According to GFN1-xTB (tight binding), InAl2P2As (Imm2) has a bulk modulus of 68 GPa.
According to DFT (r2SCAN), SnSO (No. 74) has a bulk modulus of 68 GPa.
According to DFT (r2SCAN), aluminium niobate (AlNbO4) (No. 15) has a bulk modulus of 229 GPa.
At the PET-OMat-S+D3(BJ) (machine-learned potential) level, Hg3SSe2 (No. 36) shows a bulk modulus of 49 GPa.
At the PET-OMat-S (machine-learned potential) level, Sc4RhCo2Zn (No. 166) shows a bulk modulus of 104 GPa.
According to MACE-MPA-0 (machine-learned potential), Rb2K2CdP2 (R-3m) has a bulk modulus of 14 GPa.
According to DFT (PBEsol), CsRbKCdF5 (Imm2) has a bulk modulus of 36 GPa.
According to PET-MAD-S 1.6 (machine-learned potential), Sr5SnS6 (C2/m) has a bulk modulus of 53 GPa.
At the PET-OMat-S (machine-learned potential) level, LaScCu4 (P6/mmm) shows a bulk modulus of 77 GPa.
According to rVV10, MoBr2Cl2 (C2/m) has a bulk modulus of 25 GPa.
According to DFT (PBEsol), Zr4CuAu3AlGa3 (R3m) has a bulk modulus of 127 GPa.
According to DFT (PBEsol), YTaN2O (No. 26) has a bulk modulus of 180 GPa.
According to PET-MAD-S 1.6+D3(BJ) (machine-learned potential), W4S4Te3Se (No. 8) has a bulk modulus of 55 GPa.
According to PET-OMat-S (machine-learned potential), Ti2WNi (Cmmm) has a bulk modulus of 164 GPa.
At the DFT (PBEsol) level, Ga2BAs2Sb (No. 44) shows a bulk modulus of 78 GPa.
At the PET-MAD-S 1.6 (machine-learned potential) level, Y2Au2ZnHg2 (No. 8) shows a bulk modulus of 81 GPa.
At the DFT (r2SCAN) level, CrMn2C (No. 63) shows a bulk modulus of 325 GPa.
According to hybrid DFT (HSE06), Pt7ZnCu (No. 149) has a bulk modulus of 242 GPa.
According to PET-OMat-S (machine-learned potential), WFeIr2 (I4/mmm) has a bulk modulus of 210 GPa.
According to PBE0, half-Heusler ZrNiGe (No. 216) has a bulk modulus of 154 GPa.
At the DFT (r2SCAN) level, IrPdSi2 (No. 11) shows a bulk modulus of 193 GPa.
According to DFT (r2SCAN), Sc4CoNi3 (No. 123) (remark: doubtful) has a bulk modulus of 110 GPa.
According to SevenNet-l3i5 (machine-learned potential), CdSrCa3O5 (No. 8) has a bulk modulus of 98 GPa.
According to PET-MAD-S 1.6 (machine-learned potential), AgAuCu12Ga2 (No. 44) has a bulk modulus of 129 GPa.
At the PET-OMat-S (machine-learned potential) level, CoPd3Se6 (No. 148) shows a bulk modulus of 37 GPa.
At the DFT (PBEsol) level, In2GaAlSe6 (No. 15) shows a bulk modulus of 28 GPa.
According to PET-OMat-S (machine-learned potential), La2CeSn3Bi6 (No. 12) has a bulk modulus of 53 GPa.
At the MACE-MPA-0 (machine-learned potential) level, Y2SnN (No. 166) shows a bulk modulus of 75 GPa.
At the SevenNet-0 (machine-learned potential) level, RuNiPt4 (No. 38) shows a bulk modulus of 234 GPa.
According to MACE-MPA-0 (machine-learned potential), Ti4Ru2Fe4Ir2ZnGa3 (Fmm2) has a bulk modulus of 191 GPa.
At the DFT (PBEsol) level, La4YSn3 (No. 140) shows a bulk modulus of 56 GPa.
At the PET-OMat-S (machine-learned potential) level, Ru6CoRhAl8 (No. 65) shows a bulk modulus of 191 GPa.